DFT results

| Compound | Space group | Method | Result |
|---|---|---|---|
| rhombohedral PuLi2NaCl6 | R3 | r2SCAN+U | calculated minimum vertical gap between the valence and conduction bands 2.04 eV; calculated energy gap including spin-orbit interaction 1.88 eV |
| rhombohedral LuFrPo2 | R-3m | HSE06 | calculated minimum vertical gap between the valence and conduction bands 1.56 eV; calculated energy gap including spin-orbit interaction 0.64 eV; calculated lowest direct bandgap including spin-orbit interaction 0.64 eV |
| rhombohedral BiGa3B4O12 | R32 | GW (G0W0 from r2SCAN) | calculated minimum vertical gap between the valence and conduction bands 6.50 eV; Z factor at the valence band edge 0.80; renormalisation factor Z at the conduction-band minimum 0.84; calculated energy gap including spin-orbit interaction 5.31 eV; calculated lowest direct bandgap including spin-orbit interaction 5.37 eV |
| triclinic C17H11BrN2 | P-1 | HSE06 | calculated minimum vertical gap between the valence and conduction bands 2.43 eV; calculated energy gap including spin-orbit interaction 2.34 eV |
| vaterite-type YBO3 | C2/c | HSE06 | calculated minimum vertical gap between the valence and conduction bands 7.20 eV; calculated energy gap including spin-orbit interaction 7.19 eV |
| triclinic C14H16N2O5S | P-1 | HSE06 | calculated minimum vertical gap between the valence and conduction bands 4.01 eV; calculated energy gap including spin-orbit interaction 3.94 eV |
| tetragonal MnLaO4 | I4_1/amd | HSE06 | calculated minimum vertical gap between the valence and conduction bands 3.22 eV |
| diaspore-type ScO2H | - | r2SCAN | calculated minimum vertical gap between the valence and conduction bands 5.26 eV |
| Lu(BH4)3 | Fm-3c | HSE06 | calculated minimum vertical gap between the valence and conduction bands 6.03 eV; calculated energy gap including spin-orbit interaction 5.95 eV |
| rhombohedral Ni2CuSbO6 | R3 | HSE06 | calculated minimum vertical gap between the valence and conduction bands 1.64 eV; calculated energy gap including spin-orbit interaction 1.59 eV |
| NaHfCl14 | P1 | HSE06 | calculated minimum vertical gap between the valence and conduction bands 1.33 eV; calculated energy gap including spin-orbit interaction 1.27 eV |
| orthorhombic Ag2Si2O5 | Pbcn | HSE06 | calculated minimum vertical gap between the valence and conduction bands 3.17 eV; calculated energy gap including spin-orbit interaction 2.83 eV |